First-principles data

According to LAK on r2SCAN geometries, an O atom (bonded to 1 In and 2 Zn; 3.46 Å from the defect) at an O vacancy holding one H (charge +1; as H on metal; the missing O was bonded to 1 In and 2 Zn; nearest metals Zn at 1.5 Å, Zn at 1.6 Å, In at 2.5 Å, Ga at 2.9 Å and Zn at 3.4 Å) in amorphous InGaZnO4 of low density (5.53 g/cm³) (remark: such values missed their lab check; a learned potential made the glass) has a quadrupole coupling C_Q of ¹⁷O of 4.84 MHz. According to r2SCAN+rVV10 with PBEsol's Born charges and ε∞, Be-doped rock-salt MgO (2 Be replacing Mg in 16 formula units) (one quasi-random cell, (111) film at +2% biaxial strain, space group P1, pseudocubic axes a ≤ b ≤ c, single domain at 0 K and fixed strain) (remark: not checked against measurements; r2SCAN+rVV10 missed a lab check of how strain shifts anatase's soft mode; r2SCAN+rVV10 misses the rise in permittivity seen in real (Be,Mg)O films) has a polarization induced by 1 MV/cm (normal to the film, in the softer sense) of 0.81 μC/cm² and an energy density stored at 1 MV/cm (normal to the film, in the softer sense) of 0.41 J/cm³. According to rev-vdW-DF2, 2L-SnS<sub>2</sub> (antiparallel, AbC AcB → AbC BaC sliding) (under a vertical pressure of 2 GPa, sites lettered from the bottom, anions in capitals) (remark: not checked against measurements) has a lattice constant (fixed at the lone layer's) of 3.676 Å, a change in the electrostatic potential step (vacuum above minus below) of -82.0 mV, a switchable 2D polarization (half the magnitude of the change in the vertical dipole per area) of 0.363 pC/m, a 2D elastic constant C11 of one layer of 72.2 N/m and a 2D elastic constant C12 of one layer of 17.1 N/m. At the HSE06 level, a Si atom (bonded to 1 O at 1.67 Å and 3 Si at 2.34 to 2.43 Å; 3.1 Å into the Si from the interface) in a stack of model structure 2 for the SiO<sub>2</sub>-on-Si(110) system (remark: one small model of the interface) shows an intrinsic-atomic-orbital (IAO) charge of Si (ground state) of 0.57 e. At the PBE0-D3(BJ)/SMD//B3LYP-D4 level, the aqueous-phase reaction of F⁻ with Si(GeH<sub>3</sub>)<sub>2</sub>F-H (SiGe cluster model) that breaks the Si-H bond (3 further explicit waters, etchant at 1 mol/L, associative path) (remark: this method missed its lab check; the change with temperature is unreliable) shows a log10 of the Eyring rate per bond in s⁻¹ (80 °C, 1 mol/L of etchant) of -2.1. At the B2GP-PLYP-D3(BJ)//ωB97X-D3(BJ) level, the gas-phase dissociative ionization e⁻ + Ir(MeCp)(C2H4)2 → Ir(MeCp)(C2H4) + C2H4⁺ + 2 e⁻ (remark: not checked against measurements) shows a thermochemical threshold energy at 0 K of 12.49 eV. At the RPBE//r2SCAN+rVV10 level, the etch step (*Ge)(*Si)(*SiH)SiH + HCl(g) → (*Ge)(*SiH)SiHCl + *SiH (HCl breaking the Si-Si back bond; Ge in place of one of the site's Si neighbours) on mono-H-terminated Si(100)-(2×1) (one H bonded to each dimer atom) (1.18 nm² cell) (remark: not checked against measurements; other bonds change too) shows a reaction energy (from the separated reactants to the product) of 0.18 eV. According to PBE0-D3(BJ)//ωB97X-D3(BJ), the gas-phase reaction CoCp(CO) + cyclo[NHSiH2NHSiH2] → CoH(cyclo[NSiH2NHSiH2])Cp(CO) (second reactant: a molecular model of a silazane ring of two Si; surface modeled: silicon nitride) (remark: not checked against measurements; a structure keeps a stray imaginary mode) has an activation enthalpy at 298 K (from separated reactants, singlet path) of 79.4 kJ/mol.